Computed values

formula & symmetry & case & method & remark & magnetic moment per atom [μB per atom] \\
\hline
Fe2Co2Al7 & C2/m & (010) surface, 11.1 Å film & GGA-PBEsol & - & 0.29 \\
Mn7P4 & P-6m2 & - & GGA-PBEsol & - & 1.07 \\
Fe2PtPdNi2 & P4/mmm & (110) surface, 7.4 Å film & GGA-PBEsol & - & 1.28 \\
Ni2SnO4 & Fd-3m & - & HSE & - & 0.57 \\
Ir2Co5 & C2/m & (001) surface, 5.6 Å film & mTASK & - & 1.87 \\
Fe$_5$Si(10$\bar{1}$0) surface & P$\bar{3}$m1, No. 164 & 6.8-Å-thick slab & GGA-PBEsol & - & 1.83 \\
PVS$_4$ & C2/m, No. 12 & isolated sheet, layer count 1 & rVV10 & - & 0.06 \\
Ru$_4$Rh$_3$Ni(11$\bar{2}$0) surface & P$\bar{6}$m2, No. 187 & 5.4-Å-thick slab & HSE & - & 0.81 \\
VAlO3 & P21/m & (100) surface, 14.7 Å film & HSE & not the ground state & 0.40 \\
Hf$_2$FeCu & P4/mmm, No. 123 & - & LDA & - & 0.02 \\
U2Ir2In & P4/mbm & (100) surface, 7.6 Å film & HSE & - & 0.95 \\
Ta$_4$NbFe & C2/m, No. 12 & - & r²SCAN & - & 0.09 \\